Computed values

Within r2SCAN meta-GGA, a neutral I interstitial in Sr2TlInI6 (R3) (30-atom cell, from the pure elements) is found to have a defect formation energy of -0.04 eV.
A K<sub>i</sub><sup>0</sup> center in monoclinic WAs<sub>2</sub> (C2/m, monoclinic) (As-rich environment, 36 atoms per supercell) was studied in HSE06 hybrid DFT (remark: doubtful: it includes the strain energy of another functional's geometry), where its defect formation energy equals 8.21 eV.
An In<sub>i</sub><sup>0</sup> center in tetragonal In<sub>5</sub>GaS<sub>8</sub> (I-4, tetragonal) (supercell size: 28 atoms, reference: pure elements) was studied in DFT (PBEsol), where its defect formation energy equals 1.03 eV.
A V<sub>Pb</sub><sup>0</sup> center (site 2 of 4) in monoclinic Pb<sub>4</sub>Cd<sub>2</sub>Se<sub>3</sub>Te<sub>3</sub> (Cm, monoclinic) (supercell size: 36 atoms, reference: pure elements) was studied in r2SCAN+rVV10, where its defect formation energy equals 1.81 eV.
Within HSE06 hybrid DFT, a V<sub>Si</sub><sup>0</sup> center (site 4 of 4) in tetragonal SnSi<sub>7</sub>Ge<sub>8</sub> (P-42m, tetragonal) (supercell size: 32 atoms, reference: pure elements) (remark: doubtful: it includes the strain energy of another functional's geometry) is found to have a defect formation energy of 3.13 eV.
A Ni<sub>Pd</sub><sup>0</sup> center in cubic TiPdNiSn (F-43m, cubic) (supercell size: 32 atoms, reference: pure elements) was studied in MACE-MPA-0 (machine-learned potential), where its defect formation energy equals 0.28 eV.
Within r2SCAN meta-GGA, a neutral H interstitial in Cs2CuMnCl6 (I4/mmm) (30-atom cell, from the pure elements) (remark: doubtful) is found to have a defect formation energy of 0.34 eV.
A Se<sub>i</sub><sup>0</sup> center in monoclinic Cd<sub>4</sub>HgS<sub>2</sub>Se<sub>3</sub> (Cm, monoclinic) (supercell size: 30 atoms, reference: pure elements) was studied in AM05 (remark: doubtful: it includes the strain energy of another functional's geometry), where its defect formation energy equals 1.56 eV.